Relaxed structures from a DFT study of interstitial He at the C core of the Frank partial of vacancy type in SiC (P63mc)

They can include metastable forms and reference structures, such as a clean host or a free molecule. Learned potentials proposed many of the starting structures, and made any amorphous part.

The defect in the dipole's cell (C360HeSi360, charge +1, net moment 1 μB), relaxed in r2SCAN:
721
Lattice="15.9459 -19.0004 0.0069 16.0182 19.0004 0.1043 0 0 12.3107" pbc="T T T"
C 17.714 -11.63 0.031
C 15.941 -9.074 0.032
C 14.21 -6.496 0.035
Si 5.372 2.932 0.026
C 5.371 4.885 0.035
Si 21.262 -10.875 0.056
C 21.256 -8.991 0.058
Si 19.477 -8.43 0.052
Si 24.802 -8.041 0.066
C 19.488 -6.544 0.068
Si 15.994 -5.934 0.057
Si 21.243 -5.863 0.073
C 16.048 -4.064 0.087
C 21.261 -3.998 0.09
Si 12.591 -3.364 0.069
Si 17.81 -3.439 0.098
C 17.89 -1.566 0.136
C 12.761 -1.54 0.142
Si 16.154 -0.94 0.138
Si 21.366 -0.913 0.144
C 8.987 2.84 0.123
C 14.291 3.402 0.141
C 19.489 3.422 0.145
Si 10.736 3.743 0.135
Si 21.245 3.991 0.14
Si 16.032 4.054 0.136
C 10.684 5.596 0.109
Si 7.109 5.75 0.077
C 16.008 5.928 0.114
C 21.272 5.852 0.102
Si 12.457 6.371 0.109
Si 17.769 6.572 0.109
C 7.125 7.653 0.071
C 12.468 8.248 0.092
C 17.769 8.466 0.088
Si 10.66 8.679 0.085
Si 15.992 9.079 0.088
C 10.665 10.559 0.067
Si 11.073 -0.912 0.168
C 11.094 0.884 0.198
C 16.133 0.925 0.169
He 7.331 1.095 0.202
Si 14.4 1.543 0.171
Si 19.541 1.551 0.208
C 21.276 0.916 0.294
Si 9.311 1.012 0.265
C 8.058 -3.389 1.335
C 25.256 0.462 1.349
Si 8.002 -5.272 1.43
C 16.763 -16.746 1.505
C 13.226 -14.038 1.514
Si 15.022 -13.485 1.532
C 9.729 -11.103 1.516
Si 13.285 -10.827 1.539
C 7.95 -8.394 1.492
Si 11.523 -8.163 1.53
C 11.539 -6.283 1.539
C 6.182 -5.673 1.476
C 2.64 -2.887 1.465
Si 4.473 -2.28 1.454
Si 24.233 -1.104 1.539
C 4.428 -0.327 1.519
Si 0.759 0.331 1.465
Si 27.179 0.531 1.489
Si 2.636 2.896 1.523
C 18.604 -14.186 1.552
Si 20.385 -13.486 1.575
C 15.04 -11.569 1.553
C 20.395 -11.569 1.587
Si 18.601 -10.984 1.575
C 18.6 -9.089 1.586
C 13.273 -8.937 1.55
C 23.927 -8.748 1.605
Si 16.833 -8.455 1.577
Si 22.122 -8.301 1.601
C 16.853 -6.568 1.595
C 22.124 -6.435 1.61
Si 18.619 -5.935 1.609
Si 13.357 -5.847 1.576
Si 23.871 -5.71 1.602
C 18.658 -4.064 1.633
C 13.423 -3.998 1.614
C 23.85 -3.891 1.597
Si 15.205 -3.426 1.631
Si 20.407 -3.404 1.636
Si 9.872 -3.068 1.553
Si 25.502 -2.977 1.594
C 29.11 -2.935 1.574
C 30.876 -0.304 1.559
C 6.273 2.401 1.626
C 27.357 2.52 1.573
Si 29.176 3.027 1.593
Si 23.872 3.8 1.577
C 8.019 5.217 1.627
C 23.928 5.646 1.588
Si 25.749 6 1.605
Si 9.772 6.095 1.642
Si 15.124 6.534 1.649
Si 20.413 6.51 1.639
C 9.796 7.976 1.626
Si 7.981 8.377 1.61
C 15.122 8.42 1.63
C 20.417 8.393 1.618
Si 23.993 8.717 1.604
Si 13.329 8.938 1.627
Si 18.656 9.081 1.622
C 13.321 10.838 1.608
C 18.647 10.983 1.606
Si 11.513 11.296 1.603
Si 22.207 11.412 1.6
Si 16.862 11.637 1.605
C 11.499 13.211 1.592
C 16.85 13.561 1.59
Si 13.22 14.086 1.585
Si 18.649 14.184 1.584
Si 14.967 16.755 1.568
C 15.304 -1.561 1.677
C 20.501 -1.543 1.676
C 10.048 -1.234 1.711
Si 13.582 -0.93 1.691
Si 18.744 -0.938 1.681
C 13.572 0.914 1.716
C 18.7 0.927 1.736
Si 11.834 1.49 1.745
Si 16.964 1.56 1.709
Si 8.019 3.318 1.656
C 11.67 3.303 1.682
C 16.894 3.436 1.679
C 22.088 3.36 1.684
Si 13.408 3.982 1.676
Si 18.64 4.056 1.679
C 13.366 5.833 1.652
C 18.638 5.932 1.651
C 8.849 -0.201 1.78
Si 22.167 1.516 1.871
C 7.514 -0.714 2.017
Si 6.085 0.48 2.047
Si 7.236 -2.553 2.794
Si 24.475 1.275 2.833
C 14.026 -16.691 3.026
Si 15.852 -16.091 3.047
Si 8.855 -7.866 3.031
C 8.851 -5.97 2.999
Si 5.33 -4.936 3.011
C 5.377 -2.962 2.978
C 1.646 -0.317 3.014
Si 3.442 0.323 3.04
C 15.903 -14.167 3.071
Si 17.698 -13.542 3.092
Si 12.375 -13.3 3.055
C 17.714 -11.627 3.11
C 12.382 -11.388 3.074
Si 15.939 -10.966 3.097
Si 21.259 -10.872 3.136
Si 10.636 -10.577 3.059
C 15.94 -9.073 3.11
C 21.255 -8.989 3.136
C 10.606 -8.688 3.063
Si 14.184 -8.372 3.096
Si 19.475 -8.428 3.13
Si 24.801 -8.041 3.144
C 14.209 -6.496 3.114
C 19.488 -6.543 3.145
C 24.804 -6.171 3.14
Si 15.994 -5.933 3.136
Si 10.68 -5.595 3.075
Si 26.525 -5.27 3.137
C 10.737 -3.731 3.111
Si 22.999 -3.316 3.135
C 26.496 -3.341 3.131
Si 28.156 -2.336 3.108
C 23.162 -1.42 3.109
C 28.05 -0.271 3.052
Si 29.942 0.356 3.095
C 3.54 2.267 3.073
Si 5.33 3.034 3.129
C 24.692 3.093 3.096
Si 26.536 3.324 3.12
C 5.345 4.945 3.127
C 26.596 5.245 3.142
Si 23.071 6.328 3.138
C 7.123 7.662 3.149
C 23.075 8.202 3.142
C 10.665 10.559 3.144
C 21.308 10.849 3.141
C 15.977 10.982 3.147
Si 14.176 11.55 3.143
Si 19.545 11.593 3.142
C 14.149 13.492 3.127
C 19.542 13.521 3.125
Si 15.929 14.188 3.125
C 15.897 16.117 3.11
Si 17.714 16.754 3.108
Si 21.243 -5.863 3.151
C 16.047 -4.063 3.166
C 21.262 -3.998 3.168
Si 12.575 -3.355 3.153
Si 17.809 -3.438 3.177
C 17.888 -1.566 3.215
C 12.716 -1.527 3.229
Si 16.151 -0.939 3.218
Si 21.367 -0.913 3.221
C 16.128 0.927 3.246
Si 14.392 1.544 3.249
C 8.956 2.838 3.2
C 14.29 3.402 3.217
C 19.49 3.422 3.222
Si 10.723 3.733 3.213
Si 21.246 3.991 3.218
Si 16.031 4.054 3.213
C 10.678 5.591 3.186
Si 7.104 5.763 3.158
C 16.007 5.927 3.191
C 21.272 5.852 3.18
Si 12.454 6.368 3.187
Si 17.769 6.572 3.186
C 12.466 8.247 3.169
C 17.768 8.465 3.165
Si 10.66 8.679 3.163
Si 21.322 8.956 3.153
Si 15.992 9.078 3.165
Si 11.009 -0.903 3.262
C 11.013 0.89 3.289
Si 19.543 1.552 3.285
C 21.278 0.916 3.371
Si 9.194 0.987 3.37
C 8.016 -3.324 4.423
Si 6.057 0.452 4.428
C 25.256 0.462 4.427
Si 7.984 -5.237 4.512
C 2.622 -2.895 4.538
Si 4.442 -2.282 4.53
C 16.751 -16.745 4.59
C 18.597 -14.179 4.636
C 13.225 -14.038 4.592
Si 15.021 -13.485 4.611
C 15.039 -11.568 4.631
C 9.728 -11.103 4.594
Si 13.284 -10.826 4.617
C 13.271 -8.936 4.628
C 7.947 -8.392 4.57
Si 11.521 -8.159 4.608
C 11.536 -6.278 4.616
C 6.176 -5.669 4.553
Si 9.834 -3.034 4.644
Si 24.234 -1.104 4.616
C 4.331 -0.336 4.574
C 30.862 -0.306 4.646
Si 0.735 0.331 4.558
Si 27.178 0.531 4.568
Si 2.62 2.903 4.61
Si 14.962 16.753 4.648
Si 20.375 -13.468 4.67
C 20.39 -11.557 4.675
Si 18.598 -10.979 4.656
C 18.599 -9.086 4.664
C 23.927 -8.746 4.684
Si 16.832 -8.453 4.655
Si 22.121 -8.301 4.679
C 16.854 -6.567 4.672
C 22.124 -6.435 4.688
Si 18.619 -5.935 4.686
Si 13.355 -5.843 4.653
Si 23.871 -5.71 4.68
C 18.659 -4.064 4.71
C 13.418 -3.993 4.69
C 23.851 -3.891 4.675
Si 15.201 -3.424 4.708
Si 20.408 -3.403 4.714
Si 25.503 -2.978 4.672
C 29.107 -2.937 4.653
C 6.264 2.414 4.664
C 27.357 2.52 4.652
Si 29.175 3.027 4.672
Si 8.005 3.316 4.726
Si 23.873 3.8 4.655
C 8.016 5.219 4.704
C 23.928 5.646 4.666
C 13.366 5.832 4.729
C 18.638 5.933 4.728
Si 25.749 6 4.682
Si 9.77 6.095 4.72
Si 15.123 6.533 4.726
Si 20.413 6.51 4.716
C 9.795 7.976 4.704
Si 7.981 8.379 4.689
C 15.122 8.42 4.707
C 20.417 8.393 4.695
Si 23.993 8.718 4.682
Si 13.329 8.938 4.704
Si 18.656 9.08 4.699
C 13.321 10.837 4.685
C 18.645 10.982 4.683
Si 11.513 11.296 4.681
Si 22.207 11.415 4.677
Si 16.86 11.634 4.682
C 11.498 13.21 4.67
C 16.844 13.557 4.666
Si 13.218 14.085 4.663
Si 18.641 14.179 4.661
C 15.292 -1.558 4.752
C 20.502 -1.543 4.753
C 9.952 -1.197 4.822
Si 13.567 -0.926 4.767
Si 18.745 -0.937 4.757
C 13.556 0.917 4.787
C 18.7 0.928 4.812
Si 11.811 1.488 4.821
Si 16.964 1.561 4.784
C 11.668 3.304 4.755
C 16.894 3.437 4.755
C 22.088 3.361 4.761
Si 13.405 3.982 4.751
Si 18.641 4.057 4.756
Si 22.168 1.516 4.949
C 8.735 -0.089 4.994
C 7.264 -0.549 5.47
Si 7.175 -2.497 5.902
Si 24.475 1.275 5.911
C 14.023 -16.691 6.107
Si 15.848 -16.091 6.13
Si 12.375 -13.299 6.133
Si 10.635 -10.576 6.136
C 10.604 -8.686 6.139
Si 8.853 -7.86 6.106
C 8.846 -5.959 6.071
Si 10.676 -5.587 6.148
Si 5.32 -4.942 6.087
C 5.347 -2.987 6.052
C 1.657 -0.317 6.098
C 28.047 -0.272 6.133
Si 3.467 0.325 6.104
C 3.542 2.263 6.146
C 15.9 -14.167 6.151
Si 17.694 -13.541 6.174
C 17.712 -11.626 6.19
C 12.381 -11.387 6.151
Si 15.938 -10.966 6.176
Si 21.259 -10.869 6.218
C 15.939 -9.073 6.187
C 21.256 -8.987 6.216
Si 14.184 -8.372 6.173
Si 19.476 -8.428 6.209
Si 24.801 -8.041 6.223
C 14.21 -6.495 6.189
C 19.489 -6.543 6.223
C 24.804 -6.171 6.218
Si 15.995 -5.933 6.212
Si 21.244 -5.863 6.229
Si 26.525 -5.27 6.215
C 16.048 -4.063 6.24
C 21.262 -3.998 6.245
C 10.728 -3.72 6.183
Si 12.568 -3.35 6.227
Si 22.999 -3.316 6.213
C 26.496 -3.342 6.209
Si 28.155 -2.336 6.187
C 23.163 -1.42 6.187
Si 29.937 0.356 6.179
Si 5.345 2.989 6.186
C 24.691 3.093 6.174
Si 26.536 3.324 6.198
C 5.35 4.922 6.204
C 26.595 5.245 6.219
Si 7.104 5.758 6.236
Si 23.071 6.328 6.215
C 7.123 7.66 6.228
C 12.467 8.248 6.247
C 23.074 8.201 6.218
C 17.768 8.465 6.242
Si 10.66 8.679 6.24
Si 21.321 8.957 6.23
Si 15.992 9.078 6.242
C 10.665 10.559 6.222
C 21.307 10.85 6.218
C 15.976 10.981 6.225
Si 14.176 11.55 6.221
Si 19.542 11.59 6.219
C 14.149 13.491 6.205
C 19.535 13.514 6.202
Si 15.929 14.187 6.203
C 15.897 16.116 6.189
Si 17.713 16.755 6.188
Si 17.81 -3.438 6.252
C 17.889 -1.565 6.289
C 12.703 -1.521 6.303
Si 10.991 -0.89 6.34
Si 16.151 -0.938 6.289
Si 21.368 -0.913 6.298
C 16.128 0.928 6.317
Si 14.393 1.545 6.318
C 8.97 2.855 6.27
C 14.291 3.404 6.291
C 19.49 3.422 6.299
Si 10.727 3.739 6.287
Si 21.246 3.991 6.295
Si 16.032 4.055 6.289
C 10.682 5.595 6.262
C 16.007 5.928 6.268
C 21.272 5.852 6.257
Si 12.455 6.37 6.264
Si 17.769 6.572 6.263
C 11.03 0.901 6.385
C 21.278 0.916 6.448
Si 19.543 1.552 6.361
Si 9.215 1.013 6.459
Si 6.278 0.286 7.395
C 8.012 -3.326 7.5
C 25.255 0.462 7.506
C 7.947 -8.394 7.644
C 6.174 -5.672 7.629
Si 7.983 -5.235 7.587
C 2.629 -2.894 7.618
Si 4.457 -2.299 7.596
C 4.456 -0.341 7.579
Si 0.75 0.33 7.636
Si 27.177 0.531 7.647
C 16.757 -16.746 7.668
C 18.6 -14.184 7.714
C 13.224 -14.038 7.671
Si 15.02 -13.484 7.69
Si 20.383 -13.486 7.744
C 15.039 -11.568 7.709
C 9.728 -11.103 7.671
Si 18.6 -10.983 7.735
Si 13.284 -10.826 7.695
C 18.6 -9.089 7.742
C 13.271 -8.936 7.704
Si 16.833 -8.455 7.732
Si 11.522 -8.16 7.682
C 16.855 -6.568 7.749
C 11.538 -6.279 7.686
Si 13.356 -5.844 7.726
Si 9.835 -3.039 7.722
C 29.109 -2.936 7.731
Si 24.233 -1.104 7.695
C 30.87 -0.305 7.726
C 6.318 2.317 7.681
C 27.356 2.52 7.731
Si 2.629 2.897 7.681
Si 23.872 3.8 7.733
C 23.928 5.645 7.743
C 11.499 13.211 7.748
C 16.846 13.558 7.744
Si 13.219 14.086 7.741
Si 18.643 14.177 7.739
Si 14.965 16.755 7.728
C 20.393 -11.568 7.753
C 23.928 -8.748 7.762
Si 22.122 -8.3 7.758
C 22.124 -6.435 7.766
Si 18.62 -5.935 7.763
Si 23.871 -5.71 7.758
C 18.659 -4.064 7.786
C 13.422 -3.995 7.759
C 23.85 -3.89 7.754
Si 15.204 -3.425 7.781
Si 20.408 -3.403 7.791
Si 25.503 -2.977 7.75
C 15.301 -1.56 7.822
C 20.502 -1.543 7.83
Si 13.579 -0.925 7.833
Si 18.746 -0.937 7.832
Si 29.174 3.027 7.752
Si 8.024 3.308 7.788
C 11.677 3.31 7.831
C 16.894 3.437 7.831
C 22.087 3.36 7.839
Si 13.411 3.986 7.827
Si 18.64 4.056 7.833
C 8.021 5.214 7.781
C 13.369 5.835 7.806
C 18.638 5.933 7.806
Si 25.748 6 7.76
Si 9.773 6.094 7.796
Si 15.125 6.535 7.804
Si 20.413 6.51 7.794
C 9.796 7.976 7.782
Si 7.982 8.376 7.767
C 15.123 8.421 7.785
C 20.417 8.393 7.773
Si 23.992 8.717 7.757
Si 13.33 8.939 7.782
Si 18.656 9.079 7.777
C 13.321 10.838 7.764
C 18.645 10.98 7.761
Si 11.513 11.296 7.759
Si 22.207 11.414 7.754
Si 16.861 11.634 7.76
C 9.971 -1.205 7.913
C 13.579 0.918 7.862
C 18.701 0.927 7.887
Si 11.843 1.497 7.892
Si 16.965 1.561 7.858
Si 22.166 1.516 8.027
C 8.767 -0.13 8.127
C 7.338 -0.614 8.6
Si 7.205 -2.539 9.009
Si 24.473 1.276 8.99
C 8.854 -5.974 9.14
C 5.362 -2.993 9.133
Si 3.542 0.321 9.149
C 14.027 -16.69 9.185
Si 15.854 -16.091 9.206
C 15.902 -14.168 9.229
Si 12.374 -13.299 9.21
C 12.381 -11.388 9.229
Si 10.636 -10.578 9.213
C 10.607 -8.689 9.215
Si 14.185 -8.373 9.25
Si 8.856 -7.868 9.179
Si 10.683 -5.599 9.22
Si 5.325 -4.948 9.166
C 1.708 -0.318 9.16
C 28.051 -0.271 9.212
C 3.567 2.25 9.211
Si 5.376 2.932 9.231
Si 17.697 -13.545 9.25
C 17.712 -11.63 9.267
Si 15.939 -10.967 9.253
Si 21.262 -10.875 9.293
C 15.941 -9.074 9.264
C 21.257 -8.991 9.293
Si 19.477 -8.43 9.286
Si 24.802 -8.041 9.3
C 14.211 -6.496 9.265
C 19.489 -6.544 9.301
C 24.805 -6.171 9.296
Si 15.995 -5.934 9.288
Si 21.243 -5.863 9.307
Si 26.525 -5.27 9.293
C 16.049 -4.064 9.316
C 21.261 -3.998 9.323
C 10.745 -3.738 9.25
Si 12.582 -3.357 9.299
Si 17.811 -3.439 9.329
Si 22.998 -3.316 9.291
C 26.497 -3.341 9.287
Si 28.158 -2.335 9.265
C 23.162 -1.42 9.265
Si 29.945 0.357 9.257
C 8.986 2.852 9.346
C 24.691 3.093 9.252
Si 26.535 3.324 9.276
C 5.37 4.884 9.267
C 26.595 5.245 9.297
C 10.685 5.597 9.34
Si 7.11 5.749 9.31
C 16.008 5.928 9.346
C 21.272 5.852 9.335
Si 23.07 6.327 9.292
Si 12.458 6.372 9.342
Si 17.77 6.572 9.341
C 7.125 7.653 9.305
C 12.468 8.249 9.325
C 23.075 8.201 9.295
C 17.769 8.466 9.321
Si 10.661 8.679 9.318
Si 21.322 8.956 9.307
Si 15.992 9.079 9.32
C 10.665 10.559 9.3
C 21.308 10.848 9.296
C 15.977 10.982 9.303
Si 14.177 11.551 9.299
Si 19.543 11.589 9.297
C 14.151 13.493 9.283
C 19.538 13.513 9.28
Si 15.933 14.189 9.281
C 15.906 16.12 9.267
Si 17.728 16.754 9.265
C 17.892 -1.566 9.365
C 12.74 -1.531 9.372
Si 11.044 -0.897 9.402
Si 16.156 -0.939 9.365
Si 21.366 -0.913 9.376
C 16.137 0.926 9.395
Si 14.405 1.545 9.395
Si 19.541 1.551 9.439
C 14.293 3.404 9.37
C 19.489 3.422 9.377
Si 10.74 3.744 9.364
Si 21.245 3.991 9.373
Si 16.033 4.055 9.368
C 11.079 0.897 9.45
C 21.276 0.916 9.526
Si 9.283 1.024 9.528
Si 6.291 0.282 10.491
C 8.052 -3.387 10.573
C 25.255 0.462 10.583
C 16.771 -16.747 10.741
C 13.225 -14.038 10.748
C 9.729 -11.104 10.749
C 7.949 -8.396 10.722
C 6.181 -5.676 10.708
Si 8 -5.269 10.662
C 2.64 -2.893 10.697
Si 4.473 -2.304 10.676
C 4.49 -0.348 10.667
Si 0.782 0.33 10.706
Si 27.178 0.531 10.724
C 18.607 -14.192 10.787
Si 15.021 -13.485 10.766
Si 20.394 -13.505 10.812
C 15.039 -11.569 10.786
C 20.398 -11.58 10.824
Si 18.604 -10.989 10.81
Si 13.284 -10.827 10.772
C 18.602 -9.092 10.819
C 13.273 -8.937 10.782
C 23.928 -8.749 10.839
Si 16.834 -8.456 10.81
Si 22.123 -8.301 10.834
Si 11.524 -8.163 10.759
C 16.854 -6.568 10.827
C 22.124 -6.435 10.843
C 11.541 -6.285 10.764
Si 18.619 -5.936 10.841
Si 13.358 -5.848 10.803
Si 23.871 -5.71 10.835
C 13.427 -3.999 10.837
C 23.85 -3.89 10.831
Si 9.87 -3.07 10.789
Si 25.502 -2.977 10.828
C 29.112 -2.933 10.809
Si 24.233 -1.104 10.772
C 30.889 -0.304 10.799
C 6.33 2.302 10.765
C 27.356 2.521 10.807
Si 2.646 2.889 10.754
Si 29.175 3.028 10.828
Si 23.871 3.8 10.81
C 23.927 5.646 10.821
Si 25.748 6 10.838
Si 7.982 8.375 10.844
Si 23.993 8.716 10.835
C 13.322 10.839 10.842
C 18.646 10.981 10.84
Si 11.514 11.296 10.837
Si 22.207 11.411 10.832
Si 16.862 11.636 10.838
C 11.5 13.211 10.825
C 16.849 13.56 10.823
Si 13.221 14.087 10.819
Si 18.648 14.179 10.818
Si 14.972 16.757 10.804
C 18.658 -4.064 10.865
Si 15.208 -3.427 10.859
Si 20.407 -3.403 10.869
C 15.312 -1.562 10.901
C 20.501 -1.544 10.908
Si 13.594 -0.929 10.911
Si 18.744 -0.938 10.912
C 13.595 0.915 10.94
Si 16.964 1.56 10.94
Si 8.038 3.307 10.867
C 11.679 3.31 10.913
C 16.893 3.436 10.911
C 22.087 3.36 10.917
Si 13.414 3.986 10.907
Si 18.64 4.056 10.912
C 8.024 5.209 10.859
C 13.37 5.836 10.885
C 18.638 5.932 10.884
Si 9.775 6.094 10.874
Si 15.126 6.535 10.882
Si 20.413 6.509 10.872
C 9.796 7.975 10.859
C 15.124 8.421 10.863
C 20.417 8.393 10.851
Si 13.33 8.939 10.86
Si 18.656 9.08 10.856
C 10.064 -1.24 10.965
C 18.7 0.927 10.968
Si 11.867 1.499 10.965
C 8.862 -0.228 11.099
Si 22.166 1.516 11.105
C 7.54 -0.762 11.36
Si 7.248 -2.565 12.059
Si 24.474 1.276 12.067
C 8.86 -5.986 12.224
Si 5.333 -4.94 12.244
C 5.384 -2.971 12.212
C 1.723 -0.315 12.242
C 14.029 -16.69 12.259
Si 15.857 -16.092 12.278
C 15.904 -14.168 12.303
Si 17.7 -13.546 12.323
Si 12.375 -13.3 12.288
C 12.382 -11.388 12.307
Si 15.939 -10.967 12.33
Si 10.637 -10.579 12.291
C 10.609 -8.691 12.294
Si 14.185 -8.373 12.328
Si 8.859 -7.874 12.26
Si 10.688 -5.607 12.302
C 10.756 -3.748 12.333
Si 28.158 -2.334 12.341
C 23.161 -1.42 12.342
C 28.053 -0.27 12.285
Si 3.571 0.328 12.254
Si 29.947 0.357 12.327
C 3.572 2.252 12.294
C 24.691 3.093 12.329
C 15.909 16.122 12.345
Si 17.734 16.758 12.342
C 24.805 -6.171 12.373
Si 26.525 -5.27 12.37
Si 22.998 -3.316 12.368
C 26.497 -3.341 12.364
Si 26.535 3.324 12.353
C 26.595 5.245 12.375
Si 23.071 6.328 12.371
C 23.075 8.202 12.374
Si 21.322 8.956 12.386
C 21.309 10.848 12.374
C 15.978 10.983 12.381
Si 14.178 11.552 12.377
Si 19.546 11.593 12.375
C 14.153 13.494 12.361
C 19.544 13.52 12.359
Si 15.934 14.191 12.359
